Calculated properties

1,3-diisopropyltriazene adsorbed on α-cristobalite SiO2(101) with 4.9 single silanols per nm², adsorbed as the whole molecule, 0.61 per square nanometre / r2SCAN+rVV10 / energy cost of deforming the surface to its adsorbed geometry 0.25 eV / energy cost of distorting the adsorbate from its free geometry to its adsorbed geometry 0.03 eV / interaction energy of the deformed adsorbate and surface -1.34 eV / Ec^nl contribution to E_ads -0.36 eV
GaEt3 adsorbed on bare cubic TaN(100), distorted, adsorbed as the whole molecule, 0.65 per square nanometre / r2SCAN+rVV10 (remark: the thin slab distorts; the surface is metastable, as it has a lower form) / energy cost of deforming the surface to its adsorbed geometry 0.15 eV / energy cost of distorting the adsorbate from its free geometry to its adsorbed geometry 0.72 eV / interaction energy of the deformed adsorbate and surface -2.83 eV / Ec^nl contribution to E_ads -0.77 eV
MeOH adsorbed on fluorinated bixbyite Y2O3(111), with 3.1 bridging F per nm², coverage 0.52 per nm², intact / r2SCAN+rVV10 / energy cost of deforming the surface to its adsorbed geometry 0.15 eV / energy cost of distorting the adsorbate from its free geometry to its adsorbed geometry 0.03 eV / interaction energy of the deformed adsorbate and surface -1.36 eV / Ec^nl contribution to E_ads -0.16 eV / ΔE_ZPE on adsorption 0.06 eV / highest adsorbate harmonic frequency 3272 cm-1
adsorbed MoO₂Cl₂ on bare Pt(111), adsorbed as the whole molecule, 0.94 per square nanometre / r2SCAN+rVV10 (remark: the program warned about an electronic state; partly dissociated, with a bond stretched by over 18%) / energy cost of deforming the surface to its adsorbed geometry 0.24 eV / energy cost of distorting the adsorbate from its free geometry to its adsorbed geometry 3.33 eV / interaction energy of the deformed adsorbate and surface -5.28 eV / Ec^nl contribution to E_ads -0.69 eV / ΔE_ZPE on adsorption 0.01 eV / highest adsorbate harmonic frequency 1000 cm-1
bis(hexafluoroacetylacetonato)copper adsorbed on bare Cu(111), adsorbed as the whole molecule, 0.67 per square nanometre / r2SCAN+rVV10 (remark: partly dissociated, with a bond stretched by over 18%) / energy cost of deforming the surface to its adsorbed geometry 0.16 eV / energy cost of distorting the adsorbate from its free geometry to its adsorbed geometry 2.66 eV / interaction energy of the deformed adsorbate and surface -4.84 eV / Ec^nl contribution to E_ads -1.15 eV
SiH2(NHtBu)2 adsorbed on Ge(100)-(2×1), with one H on each dimer atom, adsorbed as the whole molecule, 0.39 per square nanometre / r2SCAN+rVV10 / energy cost of deforming the surface to its adsorbed geometry 0.01 eV / energy cost of distorting the adsorbate from its free geometry to its adsorbed geometry 0.01 eV / interaction energy of the deformed adsorbate and surface -0.56 eV / Ec^nl contribution to E_ads -0.43 eV
TiF4 adsorbed on bare RuAl(110), coverage 1.00 per nm², intact / r2SCAN+rVV10 / energy cost of deforming the surface to its adsorbed geometry 0.31 eV / energy cost of distorting the adsorbate from its free geometry to its adsorbed geometry 3.46 eV / interaction energy of the deformed adsorbate and surface -5.42 eV / Ec^nl contribution to E_ads -0.39 eV / ΔE_ZPE on adsorption 0.01 eV / highest adsorbate harmonic frequency 722 cm-1
SiMeCl3 adsorbed on Si(100)-(2×1), with one Cl on each dimer atom, coverage 0.85 per nm², intact / r2SCAN+rVV10 / energy cost of deforming the surface to its adsorbed geometry 0.00 eV / energy cost of distorting the adsorbate from its free geometry to its adsorbed geometry 0.00 eV / interaction energy of the deformed adsorbate and surface -0.30 eV / Ec^nl contribution to E_ads -0.21 eV
aniline adsorbed on amorphous Si3N4 with 4.3 NH2 and 4.3 NH per nm², adsorbed as the whole molecule, 0.86 per square nanometre / r2SCAN+rVV10 (remark: one small patch, and a learned potential made the glass; the surface is metastable, as it has a lower form) / energy cost of deforming the surface to its adsorbed geometry 0.07 eV / energy cost of distorting the adsorbate from its free geometry to its adsorbed geometry 0.03 eV / interaction energy of the deformed adsorbate and surface -0.99 eV / Ec^nl contribution to E_ads -0.36 eV
N₂H₄ on the fully Si–OH terminated 4H-SiC(0001) surface, adsorbed as the whole molecule, 1.02 per square nanometre / r2SCAN+rVV10 (remark: an idealized termination) / energy cost of deforming the surface to its adsorbed geometry 0.43 eV / energy cost of distorting the adsorbate from its free geometry to its adsorbed geometry 0.01 eV / interaction energy of the deformed adsorbate and surface -1.05 eV / Ec^nl contribution to E_ads -0.17 eV / ΔE_ZPE on adsorption 0.09 eV / highest adsorbate harmonic frequency 3556 cm-1
H₂ on fluorinated bixbyite In₂O₃(111) (10.1 F/nm²), adsorbed as the whole molecule, 0.56 per square nanometre / r2SCAN+rVV10 (remark: one of several forms of this termination) / energy cost of deforming the surface to its adsorbed geometry 0.01 eV / energy cost of distorting the adsorbate from its free geometry to its adsorbed geometry 0.00 eV / interaction energy of the deformed adsorbate and surface -0.20 eV / Ec^nl contribution to E_ads -0.06 eV / ΔE_ZPE on adsorption 0.09 eV / highest adsorbate harmonic frequency 4287 cm-1
Si₂Cl₆/O-terminated TiN(111), the O filling every site of the would-be next N layer, adsorbed as the whole molecule, 1.08 per square nanometre / r2SCAN+rVV10 (remark: an idealized termination) / energy cost of deforming the surface to its adsorbed geometry 0.00 eV / energy cost of distorting the adsorbate from its free geometry to its adsorbed geometry 0.07 eV / interaction energy of the deformed adsorbate and surface -0.61 eV / Ec^nl contribution to E_ads -0.51 eV
HfCp(NMe2)3 adsorbed on a free monolayer of WSe2, adsorbed as the whole molecule, 0.66 per square nanometre / r2SCAN+rVV10 / energy cost of deforming the surface to its adsorbed geometry 0.00 eV / energy cost of distorting the adsorbate from its free geometry to its adsorbed geometry 0.05 eV / interaction energy of the deformed adsorbate and surface -0.79 eV / Ec^nl contribution to E_ads -0.64 eV
adsorbed ZrCl₄ on bare Ni(111), adsorbed as the whole molecule, 1.20 per square nanometre / r2SCAN+rVV10 / energy cost of deforming the surface to its adsorbed geometry 0.38 eV / energy cost of distorting the adsorbate from its free geometry to its adsorbed geometry 2.71 eV / interaction energy of the deformed adsorbate and surface -5.67 eV / Ec^nl contribution to E_ads -0.82 eV / ΔE_ZPE on adsorption 0.00 eV / highest adsorbate harmonic frequency 319 cm-1
O adatom on clean InAs(110), surface concentration 0.64E14 cm-2 / r2SCAN+rVV10 (remark: a bond of the surface opens) / energy cost of deforming the surface to its adsorbed geometry 0.90 eV / interaction energy of the deformed adsorbate and surface -4.99 eV / Ec^nl contribution to E_ads -0.06 eV / ΔE_ZPE on adsorption 0.07 eV / highest adsorbate harmonic frequency 694 cm-1
Ti(OMe)4 adsorbed on amorphous HfO2 with 6.7 OH per nm², adsorbed as the whole molecule, 0.84 per square nanometre / r2SCAN+rVV10 (remark: one small patch, and a learned potential made the glass; a bond of the surface opens) / energy cost of deforming the surface to its adsorbed geometry 2.73 eV / energy cost of distorting the adsorbate from its free geometry to its adsorbed geometry 1.90 eV / interaction energy of the deformed adsorbate and surface -7.21 eV / Ec^nl contribution to E_ads -0.89 eV
C₂H₆ adsorbed on Mo(110)-(2×1)-O with 0.5 ML O in threefold hollows, adsorbed as the whole molecule, 0.89 per square nanometre / r2SCAN+rVV10 / energy cost of deforming the surface to its adsorbed geometry 0.00 eV / energy cost of distorting the adsorbate from its free geometry to its adsorbed geometry 0.01 eV / interaction energy of the deformed adsorbate and surface -0.35 eV / Ec^nl contribution to E_ads -0.23 eV
SF₄ over Ru(0001) partly covered by a (2×2) O adlayer of one-quarter monolayer in hcp threefold hollows, adsorbed as the whole molecule, 0.99 per square nanometre / r2SCAN+rVV10 (remark: at best metastable, as a reacted form is lower in r2SCAN+rVV10; a bond of the surface opens) / energy cost of deforming the surface to its adsorbed geometry 0.69 eV / energy cost of distorting the adsorbate from its free geometry to its adsorbed geometry 0.77 eV / interaction energy of the deformed adsorbate and surface -2.39 eV / Ec^nl contribution to E_ads -0.47 eV / ΔE_ZPE on adsorption -0.01 eV / highest adsorbate harmonic frequency 713 cm-1
atomic H adsorbed on hydroxylated α-Al2O3(1-102), with 4.1 terminal OH and 4.1 bridging OH per nm², surface concentration 0.82E14 cm-2 / r2SCAN+rVV10 / energy cost of deforming the surface to its adsorbed geometry 1.74 eV / interaction energy of the deformed adsorbate and surface -2.50 eV / Ec^nl contribution to E_ads -0.07 eV / ΔE_ZPE on adsorption 0.32 eV / highest adsorbate harmonic frequency 3605 cm-1
TiCl₄ adsorption on clean P4_2/mnm TiO₂(110), adsorbed as the whole molecule, 0.87 per square nanometre / r2SCAN+rVV10 (remark: at best metastable, as a reacted form is lower in r2SCAN+rVV10) / energy cost of deforming the surface to its adsorbed geometry 0.04 eV / energy cost of distorting the adsorbate from its free geometry to its adsorbed geometry 0.02 eV / interaction energy of the deformed adsorbate and surface -0.83 eV / Ec^nl contribution to E_ads -0.43 eV / ΔE_ZPE on adsorption 0.02 eV / highest adsorbate harmonic frequency 515 cm-1
HF adsorbed on the hydrogen-terminated Si₀.₅Ge₀.₅(100) surface with a (2×1) dimer reconstruction and a single H on each dimer atom, adsorbed as the whole molecule, 0.82 per square nanometre / r2SCAN+rVV10 (remark: one random arrangement of the alloy) / energy cost of deforming the surface to its adsorbed geometry 0.01 eV / energy cost of distorting the adsorbate from its free geometry to its adsorbed geometry 0.00 eV / interaction energy of the deformed adsorbate and surface -0.25 eV / Ec^nl contribution to E_ads -0.08 eV / ΔE_ZPE on adsorption 0.04 eV / highest adsorbate harmonic frequency 3804 cm-1
Zr(NMe2)4 adsorbed on bare W(110), coverage 0.88 per nm², intact / r2SCAN+rVV10 (remark: at best metastable, as a reacted form is lower in r2SCAN+rVV10) / energy cost of deforming the surface to its adsorbed geometry 0.48 eV / energy cost of distorting the adsorbate from its free geometry to its adsorbed geometry 1.45 eV / interaction energy of the deformed adsorbate and surface -6.05 eV / Ec^nl contribution to E_ads -1.43 eV
TiI4 adsorbed on a free monolayer of MoS2, coverage 0.72 per nm², intact / r2SCAN+rVV10 / energy cost of deforming the surface to its adsorbed geometry 0.00 eV / energy cost of distorting the adsorbate from its free geometry to its adsorbed geometry 0.00 eV / interaction energy of the deformed adsorbate and surface -0.56 eV / Ec^nl contribution to E_ads -0.45 eV / ΔE_ZPE on adsorption 0.01 eV / highest adsorbate harmonic frequency 330 cm-1
SiH₄ on wurtzite ZnO(0001) fluorinated with 5.6 nm⁻² bridging F, adsorbed as the whole molecule, 0.92 per square nanometre / r2SCAN+rVV10 (remark: the slab has an unscreened polarization field; a bond of the surface opens) / energy cost of deforming the surface to its adsorbed geometry 1.51 eV / energy cost of distorting the adsorbate from its free geometry to its adsorbed geometry 1.49 eV / interaction energy of the deformed adsorbate and surface -3.51 eV / Ec^nl contribution to E_ads -0.22 eV / ΔE_ZPE on adsorption 0.14 eV / highest adsorbate harmonic frequency 2253 cm-1
H₂Se on bare CoSi₂(111) terminated by a Si-Co-Si trilayer, adsorbed as the whole molecule, 0.91 per square nanometre / r2SCAN+rVV10 (remark: at best metastable, as a reacted form is lower in r2SCAN+rVV10) / energy cost of deforming the surface to its adsorbed geometry 0.30 eV / energy cost of distorting the adsorbate from its free geometry to its adsorbed geometry 0.02 eV / interaction energy of the deformed adsorbate and surface -1.22 eV / Ec^nl contribution to E_ads -0.23 eV / ΔE_ZPE on adsorption 0.08 eV / highest adsorbate harmonic frequency 2215 cm-1
SiCl2 adsorbed on bare Ir(111), coverage 0.98 per nm², intact / r2SCAN+rVV10 (remark: a lower site may have been missed; at best metastable, as a reacted form is lower in r2SCAN+rVV10) / energy cost of deforming the surface to its adsorbed geometry 0.20 eV / energy cost of distorting the adsorbate from its free geometry to its adsorbed geometry 0.06 eV / interaction energy of the deformed adsorbate and surface -4.25 eV / Ec^nl contribution to E_ads -0.44 eV / ΔE_ZPE on adsorption 0.05 eV / highest adsorbate harmonic frequency 597 cm-1
Pt(MeCp)Me3 adsorbed on bare β-Ga2O3(010), adsorbed as the whole molecule, 0.73 per square nanometre / r2SCAN+rVV10 (remark: partly dissociated, with a bond stretched by over 18%; the surface is metastable, as it has a lower form) / energy cost of deforming the surface to its adsorbed geometry 0.90 eV / energy cost of distorting the adsorbate from its free geometry to its adsorbed geometry 2.78 eV / interaction energy of the deformed adsorbate and surface -5.39 eV / Ec^nl contribution to E_ads -0.72 eV
CO₂ adsorbate on a clean NiAl(110) substrate, adsorbed as the whole molecule, 1.08 per square nanometre / r2SCAN+rVV10 (remark: at best metastable, as a reacted form is lower in r2SCAN+rVV10) / energy cost of deforming the surface to its adsorbed geometry 0.38 eV / energy cost of distorting the adsorbate from its free geometry to its adsorbed geometry 3.73 eV / interaction energy of the deformed adsorbate and surface -4.93 eV / Ec^nl contribution to E_ads -0.22 eV / ΔE_ZPE on adsorption -0.01 eV / highest adsorbate harmonic frequency 1330 cm-1
TiCl₄ adsorption on clean P4_2/mnm GeO₂(110), adsorbed as the whole molecule, 0.93 per square nanometre / r2SCAN+rVV10 (remark: partly dissociated, with a bond stretched by over 18%; at best metastable, as a reacted form is lower in r2SCAN+rVV10) / energy cost of deforming the surface to its adsorbed geometry 2.46 eV / energy cost of distorting the adsorbate from its free geometry to its adsorbed geometry 4.12 eV / interaction energy of the deformed adsorbate and surface -8.04 eV / Ec^nl contribution to E_ads -0.65 eV / ΔE_ZPE on adsorption 0.04 eV / highest adsorbate harmonic frequency 455 cm-1
CF₄ adsorption on clean P4_2/mnm SnO₂(110), adsorbed as the whole molecule, 0.78 per square nanometre / r2SCAN+rVV10 / energy cost of deforming the surface to its adsorbed geometry 0.01 eV / energy cost of distorting the adsorbate from its free geometry to its adsorbed geometry 0.03 eV / interaction energy of the deformed adsorbate and surface -0.51 eV / Ec^nl contribution to E_ads -0.24 eV / ΔE_ZPE on adsorption 0.02 eV / highest adsorbate harmonic frequency 1307 cm-1
hydroxylated monoclinic ZrO₂(1̄11) with 2.3 terminal OH, 2.3 bridging OH and 2.3 H₂O per nm², with HCl adsorbed, adsorbed as the whole molecule, 0.75 per square nanometre / r2SCAN+rVV10 (remark: at best metastable, as a reacted form is lower in r2SCAN+rVV10) / energy cost of deforming the surface to its adsorbed geometry 0.20 eV / energy cost of distorting the adsorbate from its free geometry to its adsorbed geometry 0.06 eV / interaction energy of the deformed adsorbate and surface -0.72 eV / Ec^nl contribution to E_ads -0.14 eV / ΔE_ZPE on adsorption 0.05 eV / highest adsorbate harmonic frequency 2107 cm-1
SiMe3Cl adsorbed on amorphous Si2N2O with 1.7 NH2, 3.4 OH and 3.4 NH per nm², coverage 0.85 per nm², intact / r2SCAN+rVV10 (remark: one small patch, and a learned potential made the glass; the surface is metastable, as it has a lower form) / energy cost of deforming the surface to its adsorbed geometry 0.03 eV / energy cost of distorting the adsorbate from its free geometry to its adsorbed geometry 0.02 eV / interaction energy of the deformed adsorbate and surface -0.63 eV / Ec^nl contribution to E_ads -0.31 eV